{"compound": "TiMo2", "space_group": "#69", "method": "PBE", "density of states N(E) averaged over approximately E_F ± 0.2 eV [states/eV per atom]": 1.032, "average v_F [10⁵ m/s]": 4.675}
{"compound": "SnSi3O8", "space_group": "P2", "method": "MACE-MPA-0 (machine-learned potential)", "v_t (polycrystal) [km/s]": 5.397, "θ_D^el [K]": 861.3}
{"compound": "Ti2Si3C5", "space_group": "R3m", "system": "In substituting for Ti (site 2 of 2), 16.7% In", "method": "PBEsol", "cell parameter a [Å]": 3.162, "c [Å]": 39.89, "⟨d_NN⟩ (dopant site, 4-fold coordination) [Å]": 2.201, "relative change in volume per atom [%]": 1.504}
{"compound": "Y3Si2F", "space_group": "#115", "system": "point defect V_Si^×, 24 atoms per supercell, pure elements as reference", "method": "PBE", "remark": "doubtful: it includes the strain energy of another functional's geometry", "formation enthalpy [eV]": 0.8}
{"compound": "Nb4C2PS", "space_group": "P-6m2", "system": "(11-20) surface, 6.6 Å film", "method": "r2SCAN", "density of states N(E) averaged over approximately E_F ± 0.2 eV [states/eV per atom]": 0.648}
{"compound": "Ta", "space_group": "#229", "system": "point defect V_Ta^×, 32 atoms per supercell, pure elements as reference", "method": "SevenNet-0 (machine-learned potential)", "formation enthalpy [eV]": 2.6, "expt.": "Ta (bcc, Im-3m): vacancy formation energy = 2.8 eV"}
{"compound": "InAlSbBi(11-20) surface", "space_group": "#160", "system": "d_slab = 6.9 Å", "method": "HSE06", "electron affinity χ [eV]": 4.3}
{"compound": "InGaS2", "space_group": "R3m", "system": "sheet, 3 layers", "method": "PBEsol", "hole eff. mass (directional harmonic avg.) [m0]": 3.659}
{"compound": "SnSb(100) surface", "space_group": "#119", "system": "d_slab = 12.1 Å", "method": "optB88-vdW", "work function φ [eV]": 4.3}
{"compound": "Sc", "space_group": "#225", "method": "r2SCAN", "density of states N(E) averaged over approximately E_F ± 0.4 eV [states/eV per atom]": 1.808, "shear modulus (VRH average) [GPa]": 17.65, "VRH Young's modulus [GPa]": 47.55, "elastic modulus C11 [GPa]": 61.78, "elastic modulus C12 [GPa]": 46.74, "elastic modulus C44 [GPa]": 30.88, "expt.": "Sc (α, P63/mmc): Young's modulus = 74.4 GPa (300 K); Sc (α, close-packed hexagonal, P63/mmc): shear modulus = 29.1 GPa (300 K)"}
{"compound": "Ge5SiN8", "space_group": "I-4", "method": "PBEsol", "cell parameter a [Å]": 6.774, "c [Å]": 6.716}
{"compound": "Ga2OSTe", "space_group": "Imm2", "system": "As substituting for Te (site 2 of 2), 1 in 6", "method": "PBEsol", "cell parameter a [Å]": 6.722, "unit-cell edge length b [Å]": 6.919, "c [Å]": 9.212, "⟨d_NN⟩ (dopant site, 2-fold coordination) [Å]": 2.437, "relative change in volume per atom [%]": -1.018}
{"compound": "Al4PAs3", "space_group": "Amm2", "system": "neutral Al vacancy (next to 2 As and 2 P), 32-atom cell", "method": "PBEsol", "mean outward NN displacement Δr around the defect [Å]": -0.109, "max. displacement of host atoms [Å]": 0.263}
{"compound": "GaAlPSb", "space_group": "R3m", "system": "neutral Al vacancy, under -2.25% of biaxial strain in the (0001) plane (on the ordered crystal's own axes), 28-atom cell, from the pure elements", "method": "PET-MAD-S 1.6 (machine-learned potential)", "formation enthalpy [eV]": 1.3}
{"compound": "HfSeTe", "space_group": "P3m1", "system": "sheet, 3 layers", "method": "MS2", "remark": "doubtful", "work function φ [eV]": 5.0}
{"compound": "PdNiInSb(100) surface", "space_group": "#31", "system": "d_slab = 3.6 Å", "method": "r2SCAN+rVV10", "remark": "doubtful: it includes the strain energy of another functional's geometry", "surface energy per unit area [J/m²]": 1.0}
{"compound": "TiNbSi4", "space_group": "Amm2", "system": "(010) surface, 5.3 Å film", "method": "PBEsol", "mean nearest-neighbor separation [Å]": 2.484, "z_max − z_min of the slab's atomic positions [Å]": 3.792, "shortest nearest-neighbor distance [Å]": 2.390}
{"compound": "Lu4NiCd", "space_group": "#216", "system": "point defect V_Cd^×, 24 atoms per supercell, pure elements as reference", "method": "PBE", "remark": "doubtful: it includes the strain energy of another functional's geometry", "formation enthalpy [eV]": 1.8}
{"compound": "ordered AlSb0.25As0.75", "space_group": "#111", "system": "(001) biaxial strain, ε_∥ = +1.5%", "method": "r2SCAN", "calculated largest spacing between adjacent energy levels near the Fermi level [eV]": 1.013, "calculated energy separation between the highest filled and lowest empty states [eV]": 1.013}
{"compound": "LaSbO4", "space_group": "#60", "method": "PBE+D3", "volume per atom [Å³ per atom]": 16}
{"compound": "beta-Ga2O3", "space_group": "C2/m", "system": "(100) surface, 11.9 Å film", "method": "r2SCAN", "surface energy per unit area [J/m²]": 0.7}
{"compound": "rutile MoO2", "system": "point defect In_Mo, substitution level 1/8", "method": "PBE", "density of states N(E) averaged over approximately E_F ± 0.4 eV [states/eV per atom]": 0.431, "degree of spin polarisation around E_F [%]": 49.52, "net spin magnetic moment per cell [Bohr magnetons]": 12.66, "maximum local spin moment [Bohr magnetons]": 1.814}
{"compound": "B1 HfN(001) surface", "system": "d_slab = 4.5 Å", "method": "PET-OMat-S (machine-learned potential)", "surface energy per unit area [J/m²]": 1.2}
{"compound": "RuIn3", "space_group": "#136", "method": "PBEsol", "volume per atom [Å³ per atom]": 22}